We ran SCAN on tetragonal AgTi2Zr3 in P4/mmm, No. 123 and found that its mean density of states in a window of roughly ±0.4 eV centred on EF is 1.089 states/eV per atom.
We ran v2-sregTM on orthorhombic CuHf in Cmme, No. 67 and found that its mean density of states in a window of roughly ±0.4 eV centred on EF is 0.531 states/eV per atom.
When orthorhombic Sn3Ru6TaZr2 in Cmmm, No. 65 is calculated with r2SCAN meta-GGA, the mean density of states in a window of roughly ±0.4 eV centred on EF is 0.486 states/eV per atom.
When cubic ordered Sn0.375Ge0.625 in P-43m, No. 215 is calculated with HSE06 hybrid DFT, the mean density of states in a window of roughly ±0.4 eV centred on EF is 0.048 states/eV per atom and the mixing energy relative to Ge and Sn in the Fd-3m structure is 47.21 meV per atom.
When rhombohedral AlRu2Hf in R-3m, No. 166 is calculated with r2SCAN meta-GGA, the mean density of states in a window of roughly ±0.4 eV centred on EF is 0.789 states/eV per atom and the maximum zone-centre vibrational frequency of the computational cell is 290.9 cm-1.
We ran r2SCAN-L on MoB2 in P63/mmc (on the lattice of CrB2) and found that its mean density of states in a window of roughly ±0.4 eV centred on EF is 0.212 states/eV per atom.
We ran BEEF-vdW on orthorhombic Ir6Hf3MnMg2 in Immm, No. 71 and found that its mean density of states in a window of roughly ±0.4 eV centred on EF is 0.325 states/eV per atom, its spin polarization near EF is 4.81 % and its largest single-site spin moment (m_max) is 3.919 Bohr magnetons.
We ran PBEsol+SOC on trigonal TaSi5C6 in P3m1, No. 156 and found that its mean density of states in a window of roughly ±0.4 eV centred on EF is 0.179 states/eV per atom.
When orthorhombic AuIn4Sb2As3 in Imm2, No. 44 is calculated with rev-vdW-DF2, the mean density of states in a window of roughly ±0.4 eV centred on EF is 0.423 states/eV per atom and the ΔE_mix vs. Imm2 In4AuSb5 and Imm2 In4AuAs5 is 2.249 meV per atom.
We ran r2SCAN+rVV10 on cubic AlY3N in Pm-3m, No. 221 and found that its mean density of states in a window of roughly ±0.4 eV centred on EF is 0.376 states/eV per atom.
We ran BEEF-vdW on La3PSeS in C2 and found that its mean density of states in a window of roughly ±0.4 eV centred on EF is 0.555 states/eV per atom.
When CrNb2CN2 in Immm (-1.5% biaxial strain in the (010) plane) is calculated with HSE06 hybrid DFT, the mean density of states in a window of roughly ±0.4 eV centred on EF is 0.288 states/eV per atom, the largest single-site spin moment (m_max) is 2.501 Bohr magnetons and the average in-plane stress (tensile positive) is -11.69 GPa.
We ran HSE03 on orthorhombic AlPd2Zr in Immm, No. 71 and found that its mean density of states in a window of roughly ±0.4 eV centred on EF is 0.488 states/eV per atom.
When Fe4Si3Ge in Im-3m is calculated with sX-LDA (remark: doubtful), the mean density of states in a window of roughly ±0.4 eV centred on EF is 0.102 states/eV per atom.
When tetragonal Au4Ti in I4/m, No. 87 is calculated with HSE06 hybrid DFT, the mean density of states in a window of roughly ±0.4 eV centred on EF is 0.468 states/eV per atom.
We ran r2SCAN+rVV10 on tetragonal AgCuCa10 in I4/mmm, No. 139 (+2.4% isotropic strain within the (110) plane) and found that its mean density of states in a window of roughly ±0.4 eV centred on EF is 0.979 states/eV per atom, its elastic strain energy is 6.246 meV per atom and its average in-plane stress (tensile positive) is 1.120 GPa.
When cubic Co3Mo in Pm-3m, No. 221 is calculated with optB86b-vdW, the mean density of states in a window of roughly ±0.4 eV centred on EF is 0.993 states/eV per atom, the spin polarization near EF is -1.10 % and the largest single-site spin moment (m_max) is 0.181 Bohr magnetons.
When Co3Pt6NiPd2 in P-1 is calculated with DFT (PBEsol), the mean density of states in a window of roughly ±0.4 eV centred on EF is 1.271 states/eV per atom, the spin polarization near EF is -53.67 %, the Voigt–Reuss–Hill shear modulus is 107.4 GPa, the Young's modulus (Voigt–Reuss–Hill average) is 281.9 GPa, the maximum zone-centre vibrational frequency of the computational cell is 249.0 cm-1 and the largest single-site spin moment (m_max) is 2.007 Bohr magnetons.
We ran HISS on trigonal Ga6N2P3As in P3m1, No. 156 and found that its mean density of states in a window of roughly ±0.4 eV centred on EF is 0.022 states/eV per atom.
When monoclinic WTa3Nb8 in C2/m, No. 12 is calculated with DFT (PBEsol), the mean density of states in a window of roughly ±0.4 eV centred on EF is 1.269 states/eV per atom, the maximum zone-centre vibrational frequency of the computational cell is 211.9 cm-1 and the ΔE_mix vs. I4/mmm Nb2W and I4/mmm Nb2Ta is 4.045 meV per atom.
When hexagonal hafnium monosulfide (HfS) in P6_3/mmc, No. 194 is calculated with r2SCAN meta-GGA, the mean density of states in a window of roughly ±0.4 eV centred on EF is 0.294 states/eV per atom and the maximum zone-centre vibrational frequency of the computational cell is 345.6 cm-1.
When tetragonal Rh3As2 in P-4m2, No. 115 is calculated with WC, the mean density of states in a window of roughly ±0.4 eV centred on EF is 0.607 states/eV per atom.
When orthorhombic Al6Ga3ZrHf2 in Fmmm, No. 69 is calculated with WC, the mean density of states in a window of roughly ±0.4 eV centred on EF is 0.316 states/eV per atom.
We ran DFT-LDA on monoclinic WLuO4 in P2/c, No. 13 (+1.6% isotropic strain within the (010) plane) and found that its mean density of states in a window of roughly ±0.4 eV centred on EF is 0.481 states/eV per atom.